Computed values

formula	symmetry	system	theory	work function [eV]
Pt8Ag intermetallic	P-31m	(0001) slab, 13.6 Å thick layer	DFT-r2SCAN	5.73
SrCa2Au3 intermetallic	P4/mmm	(110) slab, 10.3 Å thick layer	DFT-r2SCAN	2.66
TiAu2Zn2 intermetallic	Cmcm	(001) slab, 8.6 Å thick layer	DFT-HSE06	4.43
ScZr5Rh6	Cmmm	(010) surface, 20.7 Å film	mBEEF	3.95